Calculated properties

When a vacancy on the silicon sublattice neighboring a vanadium-for-silicon substitution in 4H-SiC (on the hexagonal site of Si and the quasi-cubic site of Si, net spin 1 μB at charge -2 and 0 μB at charge -3) is calculated with HISS (remark: the spin is unsure; may be a broken-symmetry spin state; this method missed its lab check), the ε(2−/3−) − E_v is 2.73 eV and the E_c − ε(2−/3−) is 0.95 eV.
When the V_{O}-Ti_{Hf} associate in monoclinic HfO2 in P21/c (on the O site with 3 Hf neighbours at a mean 2.08 Å, net spin 0 μB at charge +2 and 1 μB at charge +1) is calculated with HISS (remark: this method missed its lab check), the ε(2+/+) − E_v is 3.28 eV and the E_c − ε(2+/+) is 3.29 eV.
When the point defect Ni_{Si} in c-Si is calculated with r2SCAN with HSE06 band edges (remark: less sure for a partly filled d or f shell; this method missed its lab check), the ε(+/0) − E_v is 0.33 eV and the E_c − ε(+/0) is 0.81 eV. In experiments on Si (Fd-3m), the defect level above the valence band is 0.17 eV (single crystal, for Ni, donor, substitutional, DLTS) and the defect level above the valence band is 0.16 eV (for Ni, donor, (+/0), substitutional, activation enthalpy, DLTS).